Calculated properties

At the transition-state theory on r2SCAN+rVV10 level, bis(ethylcyclopentadienyl)ruthenium adsorbed on a full inhibitor layer of butanethiol (bound by BuSH + OH* → C4H9S* + H2O; 4.1 per nm²), less one molecule per cell, on native oxide of molybdenum, modeled as amorphous MoO₃ with 4.1 OH per nm² (1.46 nm² cell) (remark: not checked against measurements; one patch of a glass that a learned potential made; with estimated vibrations) shows a Arrhenius activation energy of molecular desorption (250 °C) of 0.88 eV, a log10 of the prefactor of molecular desorption in s⁻¹ (250 °C) of 18.2, a log10 of the rate constant of molecular desorption in s⁻¹ (150 °C) of 7.7, a log10 of the rate constant of molecular desorption in s⁻¹ (250 °C) of 9.8 and a log10 of the rate constant of molecular desorption in s⁻¹ (350 °C) of 11.1.

At the ωB97M-V//r2SCAN+rVV10 level, the reaction Ru(cymene)(chd·H)* + H2 → Ru(chd·H)(H2)* + cymene (with the co-reactant's H-H bond parted) on a-Ta₂O₅:OH (4.7 per nm²) with O-Ru(cymene)(chd·H)* from the O-H* + Ru(cymene)(chd) step (1.27 nm² cell) (remark: not checked against measurements; a lower path may exist; an approximate top, which may be no true saddle; an unconfirmed saddle; one patch of a glass that a learned potential made; the slab has a lower form) shows an activation barrier (from the adsorbed state) of 1.36 eV and a transition-state energy (relative to the separated reactants) of 1.20 eV.

According to transition-state theory on optB88-vdW//r2SCAN+rVV10, the reaction C8H17S* + H2O → OctSH + OH* at a full inhibitor layer of 1-octanethiol (bound by OctSH → C8H17S* + ½ H2; 6.1 per nm²) on bare Cu(111) slab (1.48 nm² cell, gas at 10 Pa) (remark: r2SCAN+rVV10 missed its lab check on layers' densities and losses; a higher saddle may lie on the way; a lower path may exist) has a log10 of the net rate per site in s⁻¹, ignoring competing reactions (150 °C) of -21.3, a log10 of the net rate per site in s⁻¹, ignoring competing reactions (250 °C) of -15.5, a log10 of the net rate per site in s⁻¹, ignoring competing reactions (350 °C) of -11.6 and a log10 of the net rate per site in s⁻¹, ignoring competing reactions (450 °C) of -8.7.

According to optB88-vdW//r2SCAN+rVV10, the reaction Si-H* + Ru(tmm)(CO)3 → Si-Ru(CO)3(tmm·H)* (Ru(tmm)(CO)3 = tricarbonyl(trimethylenemethane)ruthenium) at a full inhibitor layer of (dimethylamino)trimethylsilane (bound by SiMe3(NMe2) + H* → SiC3H9* + C2H7N; 3.4 per nm²) on Si(100)-(2×1) surface with one OH and one H per dimer and all OH groups aligned on one side of the row (1.18 nm² cell) (remark: not checked against measurements; a surface atom is drawn up, over an unknown barrier; an electron may have moved between the precursor and the surface; from a constrained structure, not a true saddle; its electronic state is in doubt; other bonds change too) has a transition-state energy (relative to the separated reactants) of 5.46 eV, an activation barrier (from the adsorbed state) of 6.01 eV and a shift of the transition-state energy by the inhibitor (inhibited less uninhibited surface, each at its best site) of 4.46 eV.

According to rev-vdW-DF2//r2SCAN+rVV10, the reaction O-H* + HfCpCl3 → O-HfCl3* + CpH (HfCpCl3 = trichloro(cyclopentadienyl)hafnium) at a full inhibitor layer of acetylacetone (enol) (bound by Hacac + OH* → C5H7O2* + H2O; 3.3 per nm²) on OH-terminated amorphous HfO₂ (6.7 OH nm⁻²) (1.19 nm² cell) (remark: not checked against measurements; a surface atom is drawn up, over an unknown barrier; an unconfirmed saddle; one patch of a glass that a learned potential made) has a transition-state energy (relative to the separated reactants) of 1.75 eV and a shift of the transition-state energy by the inhibitor (inhibited less uninhibited surface, each at its best site) of 2.65 eV.

At the r2SCAN+rVV10 level, the reaction Co(CO)3(NO) → Co(CO)3* + NO* on bare TiN(100) slab (1.16 nm² cell) (remark: this method missed its lab check on barriers; the saddle may be that of another motion) shows a transition-state energy (relative to the separated reactants) of -1.32 eV.

According to transition-state theory on rev-vdW-DF2//r2SCAN+rVV10, H2 adsorbed on amorphous Al2O3 with 7.2 OH per nm², carrying the product of O-H* + Ru(acac)2(CO)2 → O-Ru(acac)(CO)2* + Hacac (2.22 nm² cell) (remark: not checked against measurements; one patch of a glass that a learned potential made; the slab has a lower form) has a Arrhenius activation energy of molecular desorption (250 °C) of 0.53 eV, a log10 of the rate constant of molecular desorption in s⁻¹ (150 °C) of 9.1, a log10 of the rate constant of molecular desorption in s⁻¹ (250 °C) of 10.3, a log10 of the rate constant of molecular desorption in s⁻¹ (350 °C) of 11.1 and a log10 of the rate constant of molecular desorption in s⁻¹ (450 °C) of 11.7.

At the rev-vdW-DF2//r2SCAN+rVV10 level, the reaction Mo(cht)(CO)2* + H2 → Mo(cht)(CO)(H2)* + CO on β-Si3N4(0001) with 6.0 OH and 6.0 NH per nm², carrying the product of Mo(cht)(CO)3 → Mo(cht)(CO)2* + CO (1.50 nm² cell) (remark: not checked against measurements; a lower path may exist; the precursor's own reaction is doubtful; the slab has a lower form) shows an activation barrier (from the adsorbed state) of 1.62 eV and a transition-state energy (relative to the separated reactants) of 1.54 eV.

According to transition-state theory on rev-vdW-DF2//r2SCAN+rVV10, the reaction Mo(CO)6 → Mo(CO)5* + CO* at a full inhibitor layer of ethanethiol (bound by EtSH → C2H5S* + ½ H2; 5.9 per nm²), less one molecule per cell, on bare Mo(110) (1.54 nm² cell, gas at 10 Pa) (remark: not checked against measurements; from a constrained structure, not a true saddle; the inhibitors move aside, over an unknown barrier; the top may be a constrained point on the way into the layer; with estimated vibrations) has a log10 of the rate constant of the reaction from the adsorbed state in s⁻¹ (250 °C) of -2.3.

At the transition-state theory on HSE06-D3(BJ)//r2SCAN+rVV10 level, the reaction O-H* + Hf(MeCp)2Me(OMe) → O-Hf(MeCp)2Me* + MeOH (Hf(MeCp)2Me(OMe) = methoxo(methyl)bis(methylcyclopentadienyl)hafnium) on amorphous Si₂N₂O (1.7 NH₂/nm², 3.4 OH/nm², 3.4 NH/nm²) (1.18 nm² cell, gas at 10 Pa) (remark: r2SCAN+rVV10 missed its lab check on sticking probabilities; its edge-sharing tetrahedra may be unusually reactive; one patch of a glass that a learned potential made; the slab has a lower form) shows a log10 of the net rate per site in s⁻¹, ignoring competing reactions (150 °C) of 3.1, a log10 of the net rate per site in s⁻¹, ignoring competing reactions (250 °C) of 1.9, a log10 of the net rate per site in s⁻¹, ignoring competing reactions (350 °C) of 1.0 and a log10 of the net rate per site in s⁻¹, ignoring competing reactions (450 °C) of 0.3.

At the transition-state theory on rev-vdW-DF2//r2SCAN+rVV10 level, MoO2Cl2 adsorbed on a full inhibitor layer of (dimethylamino)trimethylsilane (bound by SiMe3(NMe2) → SiC3H9* + C2H6N*; 1.2 per nm²), less one molecule per cell, on 0.50 ML O/W(110) in the (2×1) phase (3-fold hollow sites) (1.70 nm² cell) (remark: not checked against measurements; with estimated vibrations) shows a Arrhenius activation energy of molecular desorption (400 °C) of 1.80 eV, a log10 of the rate constant of molecular desorption in s⁻¹ (250 °C) of 1.0, a log10 of the rate constant of molecular desorption in s⁻¹ (400 °C) of 4.8 and a log10 of the rate constant of molecular desorption in s⁻¹ (550 °C) of 7.3.

According to rev-vdW-DF2//r2SCAN+rVV10, the reaction CCTBA → C12H9Co2O6* + H* (by C-H scission; CCTBA = dicobalt hexacarbonyl tert-butylacetylene) at a full inhibitor layer of (dimethylamino)trimethylsilane (bound by SiMe3(NMe2) → SiC5H14N* + ½ H2; 1.9 per nm²) on bare Ru(0001) slab (1.57 nm² cell) (remark: not checked against measurements; other bonds change too; the inhibitors move aside, over an unknown barrier) has a reaction energy (from the separated reactants to the adsorbed products) of -2.37 eV.